Crystal	Symmetry	Method	Result
CoB	Pnma	r2SCAN meta-GGA	transmittance of daylight through a film 10 nm thick 20 %; plasmonic quality −ε1/ε2 at 633 nm 0.08; reflectance at 633 nm 61 %; contrast of the reflectance between polarisations at 633 nm 18 points; mean ε2 of the transitions between bands from 800 to 2500 nm 41.7; mean absorption of a small sphere in water from 700 to 1350 nm 2.9 μm² per μm³
Cr2TiTe4	C2/m	r2SCAN meta-GGA	transmittance of daylight through a film 10 nm thick 46 %; plasmonic quality −ε1/ε2 at 633 nm 0.00; reflectance at 633 nm 31 %; contrast of the reflectance between polarisations at 633 nm 5 points; mean ε2 of the transitions between bands from 800 to 2500 nm 18.0; mean absorption of a small sphere in water from 700 to 1350 nm 7.3 μm² per μm³
GeAs4Se4	P-3m1	r2SCAN+D4	transmittance of daylight through a film 10 nm thick 9 %; width of the hyperbolic range of photon energy 0.00 eV; chroma C* 2; lightness L* 83; redness a* -1; yellowness b* -2
Hg4Te2SeS	I-42m	r2SCAN+rVV10	transmittance of daylight through a film 10 nm thick 46 %; plasmonic quality −ε1/ε2 at 633 nm 0.00; reflectance at 633 nm 34 %; contrast of the reflectance between polarisations at 633 nm 5 points